We ran PBEsol+SOC on tetragonal MoMnNi₂ (I4/mmm) and found that its density of states within about 0.2 eV of the Fermi energy is 0.817 states/eV per atom, its maximum atom-resolved spin moment is 2.227 Bohr magnetons and its highest atom-resolved orbital moment mL in absolute value is 0.017 Bohr magnetons.
We ran MS-B86bl on fcc Fe (Fm-3m) (-1% uniaxial strain along [110]) and found that its density of states within about 0.2 eV of the Fermi energy is 0.910 states/eV per atom, its average vF is 4.067 10⁵ m/s, its spin polarization near EF is -56.61 %, its maximum atom-resolved spin moment is 2.661 Bohr magnetons, its ΔE vs. the undeformed cell is -28.97 meV per atom and its σ_uniaxial (tensile > 0) is 9.053 GPa. Experimentally, unstrained Fe (fcc, Fm-3m) has an ordered moment of 0.7 μB (for Fe, metastable fcc phase).
When trigonal VSn₄Te₁₀ (P3̄m1) ([112̄0] axis strained by -3%, remaining dimensions unchanged) is calculated with r2SCAN+D3(BJ) (remark: doubtful: it relaxed to a cell whose proportions differ from the given one's by over 8%), the density of states within about 0.4 eV of the Fermi energy is 0.459 states/eV per atom, the spin polarization near EF is 20.75 %, the maximum atom-resolved spin moment is 1.964 Bohr magnetons, the ΔE vs. the undeformed cell is 3.266 meV per atom and the σ_uniaxial (tensile > 0) is -1.990 GPa.
When PtCoSn (C2/m) is calculated with GGA-PBEsol, the average Sn-site bond length (12 nearest neighbors) is 2.815 Å.
When cubic ZrRuCoMg (F4̄3m) is calculated with HSE (remark: doubtful: a missing or small moment may come from starting with too little spin, or none), the volume per atom is 15 A^3/atom.
When Ga4Se3S (P63mc) (+2.4% uniaxial strain along [1-100]) is calculated with r2SCAN+D3(BJ), the orientationally averaged effective hole mass (harmonic average) is 0.338 m_e, the ΔE vs. the undeformed cell is 3.989 meV per atom and the σ_uniaxial (tensile > 0) is 2.317 GPa.
We ran GGA-PBEsol on rhombohedral Co₄Cu (R3̄m) and found that its length of lattice vector a is 2.458 Å, its c-axis length is 30.35 Å, its calculated density is 9.388 g cm⁻³ and its nearest-neighbor distance averaged over all atoms is 2.421 Å.
We ran r²SCAN on rhombohedral Hf₇Co₆ (R3̄m) and found that its formation energy is -0.2 eV/atom.
When InSeBr (P3m1) is calculated with rev-vdW-DF2, the median optical transition energy E_med is 4.831 eV.
When cubic AgRu₇ (Fm3̄m) is calculated with r²SCAN, the theoretical band-gap energy is 0.0 eV.
When tetragonal YMn₂Ga₂ (I4/mmm) is calculated with SCAN+rVV10 (remark: not the ground state; doubtful), the formation energy is -0.4 eV/atom.
We ran GGA-PBEsol on tetragonal AgCdPS₄ (I4̄) and found that its K0 is 35 GPa.
We ran MACE-MPA-0 (machine-learned potential) on rhombohedral H₄SnNBr₃ (R3) and found that its volume per atom is 23 A^3/atom.
When B19 TiPt is calculated with RPA@r2SCAN, the formation energy is -1.0 eV/atom.
When monoclinic Cu₂Co₂TeO₆ (C2/m) is calculated with vdW-DF-cx+U, the magnetic moment is 0.5 μ_B/atom.
When Pb2Cd2ZnSe5 (Cm) is calculated with HSE, the length of lattice vector a is 13.79 Å, the b is 4.283 Å, the c-axis length is 11.96 Å, the calculated density is 5.913 g cm⁻³, the nearest-neighbor distance averaged over all atoms is 2.620 Å and the cell angle beta (conventional cell) is 119.1 deg.
We ran r²SCAN on rhombohedral Mn₂CrGaO₆ (R3) and found that its maximum atom-resolved spin moment is 4.241 Bohr magnetons and its median optical transition energy E_med is 0.920 eV.
When orthorhombic manganese tetraboride (MnB₄) (Pnnm) (biaxially strained by +2% in the (100) plane) is calculated with PET-OMat-S (machine-learned potential), the ΔE vs. the undeformed cell is 11.18 meV per atom and the mean in-plane normal stress in the tension-positive convention is 12.04 GPa.
When rhombohedral CdAl₄Sb₄Se (R3m) (+2.4% uniaxial strain parallel to [112̄0]) is calculated with r²SCAN, the volume per atom is 30 A^3/atom.
We ran revTPSS on monoclinic MgGa₂Te₄ (C2) and found that its ΔE relative to the I4̄2m configuration is -20.38 meV per atom.
We ran HSE06+BSE on zircon lutetium orthovanadate (remark: doubtful) and found that its binding energy of the lowest Q = 0 exciton is 1.312 eV, its energy of the lowest optically active exciton is 3.859 eV and its refractive index n at 589 nm with electron-hole interaction is 2.131.
We ran HSE on VRe8 (I4/mmm) and found that its theoretical band-gap energy is 0.0 eV.
We ran rev-vdW-DF2 on Ta2NbWSe8 (Pmm2) and found that its density of states within about 0.4 eV of the Fermi energy is 0.608 states/eV per atom.
When tetragonal La₅As₄Sb (I4/mmm) (biaxially strained by -0.75% in the (001) plane) is calculated with SCAN, the theoretical band-gap energy is 0.0 eV.
We ran WC on tetragonal Sr₂TaO₄ (I4/mmm) and found that its density of states within about 0.2 eV of the Fermi energy is 0.369 states/eV per atom.
When orthorhombic Cu₂Ga₄AsPSe₄ (C222) is calculated with r²SCAN, the theoretical lowest direct band-gap energy E_dir is 0.365 eV.
When rhombohedral Be₂HgZn₂Se₅ (R3m) is calculated with AK13, the theoretical band-gap energy is 1.6 eV.
We ran r²SCAN on orthorhombic strontium indate (SrIn₂O₄) (Ama2) and found that its length of lattice vector a is 8.946 Å, its b is 9.385 Å, its c-axis length is 5.874 Å, its calculated density is 5.135 g cm⁻³, its nearest-neighbor distance averaged over all atoms is 2.098 Å and its d_min(In–first shell) is 2.029 Å.
When tetragonal Sc₃ZrPt₂ (P4/mmm) is calculated with SOGGA11, the volume per atom is 20 A^3/atom.
When triclinic C₃H₃N₇Se₃ (P1̄) is calculated with HSE06+D3(BJ), the theoretical band-gap energy is 0.0 eV.
We ran DD-r2SCANH on O1-nickel dioxide (P3̄m1) (under +3.38% shear between [112̄0] and [11̄00]) (remark: doubtful: the step to a band edge, which was taken from another method's bands, may not hold here) and found that its theoretical band-gap energy is 2.1 eV.
We ran GGA-PBEsol on B20 chromium monogermanide (P2₁3) (FM configuration) and found that its length of lattice vector a is 4.699 Å, its calculated density is 7.978 g cm⁻³ and its nearest-neighbor distance averaged over all atoms is 2.377 Å. As measured, CrGe (FeSi type, P213) has a = 4.78 Å.